PBEsol on HSE06 geometries gives interstitial Ni in wurtzite GaN in P63mc (charge +2, spin 1, about C3v symmetry, nucleus: Ga with 4 N at 1.93 to 2.01 Å, 4.07 Å from the atom with the most spin, mean of 3 alike) a ⁶⁹Ga quadrupole coupling constant of 22.4 MHz and a net spin within the atom's Voronoi cell of 0.019 electrons.
PBEsol on HSE06 geometries predicts that a complex of an indium monovacancy and a tungsten atom occupying an indium lattice site in indium gallium zinc oxide (InGaZnO4) in P2/m, #10 (Ga and Zn ordered in rows, charge +1, spin 1/2, on the In site with 6 O at a mean 2.19 Å and the In site with 6 O at a mean 2.19 Å, about C1 symmetry, nucleus: Ga with 5 O at 1.87 to 2.16 Å, 4.78 Å from the atom with the most spin) has a ⁶⁹Ga quadrupole coupling constant of 6.84 MHz and a net spin within the atom's Voronoi cell of -0.001 electrons.
r2SCAN on HSE06 geometries predicts that a chromium atom occupying a gallium lattice site in β-gallium sesquioxide (charge +1, spin 1, on the Ga site with 6 O at a mean 2.00 Å, about Cs symmetry, nucleus: Ga with 6 O at 1.93 to 2.10 Å, 3.06 Å from the atom with the most spin, mean of 2 alike) has a ⁶⁹Ga quadrupole coupling constant of 15.7 MHz and a net spin within the atom's Voronoi cell of 0.007 electrons.